* an extra F atom in amorphous Ru72B28, mean over cells: r2SCAN meta-GGA (remark: not checked against measurements; a most stable site has a host atom moved to another place, and a lower one may have been missed; a site's energy may be too low, if the glass itself settled; a learned potential made the glass) ΔZPE of the solution energy at the ground-state site, from gas-phase F₂ 0.02 eV, zero-point correction to the activation energy of diffusion 0.00 eV
* an extra He atom in amorphous Ta2N, mean over cells: r2SCAN meta-GGA (remark: not checked against measurements; a cell of the glass isn't fully settled; a most stable site has a host atom moved to another place, and a lower one may have been missed; a learned potential made the glass) zero-point correction to the solution energy at the most stable site (from He gas) 0.08 eV